{"compound": "Rh2Si", "space_group": "Pnma", "system": "stoichiometric crystal", "method": "RPBE + transition-state theory with r²SCAN vibrations", "remark": "the same calculation in r2SCAN missed its lab check on diffusion in compounds; a lower path may exist", "-d ln D/d(1/kBT) at 300 °C, D being the net-transport (not tracer) diffusivity of Rh along a [eV]": 2.73, "log10 D_Rh (cm²/s) at 100 °C, ∥ a, net transport, not tracer": -37.5, "log10 D_Rh (cm²/s) at 300 °C, ∥ a, net transport, not tracer": -24.6, "log10 D_Rh (cm²/s) at 400 °C, ∥ a, net transport, not tracer": -21.1}